1. zincblende Al0.67Sc0.33N containing substitutional Ca (4.17 at.%, cation basis) and O (4.17 at.%, anion basis), σ = 0, single SQS configuration, Al30Sc16Ca2N46O2: PBEsol (remark: not checked against measurements) total energy relative to the wurtzite structure 124.0 meV per formula unit